Calculated properties

Crystal & Space group & System & Theory & Magnetic ions' share of the states at the poorer edge of the gap by DMFT, taken as 0 if there is no gap or a wide band sets it [%] \\
\hline
tetragonal KCo2Ge2 & I4/mmm & double counting: fixed, bands: r2scan, kelvin: 600 & r2SCAN+DMFT at 600 K with a fixed double counting & 0.00 \\
FeNiB & Fmmm & double counting: fixed, bands: r2scan, kelvin: 600 & r2SCAN+DMFT at 600 K with a fixed double counting & 0.00 \\